Simulation summary

Compound  Space group  Case  Theory  Remark  Result
cubic diamond (C)  -  boron at an interstitial site (B_i), spin magnetic moments of 0 and 1 μB in charge states +1 and 0, respectively, metastable in charge state +1  HISS  -  ΔQ (+1/0) 0.45 amu^½ Å; largest shift in atomic position between the relaxed +1 and 0 charge states 0.08 Å
amorphous oxide with a metal composition of In:Ga:Zn = 1:2:1  -  In atom (bonded to 5 O; 3.93 Å from the defect) at an O vacancy with one H 2.3 Å away (charge -1; as H on metal; the missing O was bonded to 1 In, 2 Ga and 1 Zn; the metals nearest to the vacant site are Ga at 1.6 Å, In at 1.7 Å, Ga at 2.5 Å, Zn at 2.6 Å and In at 3.7 Å)  r2SCAN  such values missed their lab check, which had only other elements; a learned potential made the glass; metals trap two of the electrons, and in HSE06 such forms are almost never as stable as charge +1  indium-115 quadrupolar coupling C_Q -270 MHz; ηQ 0.22
amorphous oxide with a metal composition of In:Ga:Zn = 4:1:1  -  In atom (bonded to 6 O; to 5 O without the defect; 2.62 Å from the defect) at two interstitial H from a split H2 (charge 0; as one H on metal and a hydroxyl; the metals nearest to either H are In at 1.8 Å, In at 2.6 Å, In at 2.6 Å, In at 2.6 Å and In at 2.7 Å)  HSE06 on r²SCAN geometries  such values missed their lab check, which had only other elements; a learned potential made the glass  indium-115 quadrupolar coupling C_Q -168 MHz
Sb2Te3  #166  tetradymite structure, uniaxial tensile stress along [10-10]  optB88-vdW  past the first instability in r2SCAN+rVV10  true tensile stress at 7.5% strain 3.25 GPa; true tensile stress at 10% strain 3.94 GPa; true tensile stress at 12.5% strain 4.28 GPa; true tensile stress at 15% strain 4.64 GPa; true tensile stress at 17.5% strain 5.06 GPa; true tensile stress at 20% strain 5.42 GPa